- wurtzite BeO (space group P63mc), +1.8% shear strain between [11-20] and [0001]: r2SCAN mean distance to the nearest neighbour 1.640 Å, shortest distance from Be to its first shell of neighbours 1.640 Å, longest distance from Be to its first shell of neighbours 1.653 Å
- Cu2ZnSiS2Te2 (space group No. 5), (001) biaxial strain, ε_∥ = +1.5%, ε_⊥ = 0: HSE06 mean distance to the nearest neighbour 2.345 Å, shortest distance from Si to its first shell of neighbours 2.181 Å, longest distance from Si to its first shell of neighbours 2.181 Å
- CdNiC2O6 (space group No. 148), (0001) biaxial strain, ε_∥ = +2%, ε_⊥ = 0: HSE06 mean distance to the nearest neighbour 1.474 Å, shortest distance from C to its first shell of neighbours 1.284 Å, longest distance from C to its first shell of neighbours 1.284 Å
- NaTe (space group No. 194), in the NaSe lattice: r2SCAN mean distance to the nearest neighbour 2.885 Å, mean distance from the Te site to its first shell of neighbours 2.767 Å
- BaMg2Cu2 (space group No. 139), in the CaMg2Cu2 lattice: r2SCAN mean distance to the nearest neighbour 2.713 Å, mean distance from the Ba site to its 16 nearest neighbours 3.401 Å
- VRu2 (space group No. 71), (100) biaxial strain, ε_∥ = +1.6%, ε_⊥ = 0: r2SCAN mean distance to the nearest neighbour 2.675 Å, shortest distance from Ru to its first shell of neighbours 2.675 Å, longest distance from Ru to its first shell of neighbours 2.775 Å
- NbRh5 (space group No. 65), (001) biaxial strain, ε_∥ = +2.4%, ε_⊥ = 0: r2SCAN mean distance to the nearest neighbour 2.734 Å, shortest distance from Nb to its first shell of neighbours 2.742 Å, longest distance from Nb to its first shell of neighbours 2.765 Å
- aluminium sulphide (space group No. 109): r2SCAN (remark: doubtful: two programs disagree under PBEsol) mean distance to the nearest neighbour 2.231 Å, lattice constant c 10.58 Å, mean distance from the Al site to its 4 nearest neighbours 2.273 Å